First-principles data

Formula & Case & Theory & Remark & log k (base 10, k in s⁻¹) for the surface reaction from the adsorbed state at 250 °C \\
\hline
amorphous Si3N4 with 4.3 NH2 and 4.3 NH per nm² & reaction [C2H3O2]* + Ru(acac)3 → acac* + [C2H3O2]Ru(acac)2 (Ru(acac)3 = tris(acetylacetonato)ruthenium) at a full inhibitor layer of acetic acid (bound by AcOH + NH2* → C2H3O2* + NH3; 4.3 per nm²), 1.16 nm² cell, gas at 10 Pa & transition-state theory on rev-vdW-DF2//r²SCAN+rVV10 & not checked against measurements; crowded by its periodic images; from a constrained structure, not a true saddle; its edge-sharing tetrahedra may be unusually reactive; one patch of a glass that a learned potential made; the slab has a lower form; with estimated vibrations & -29.1 \\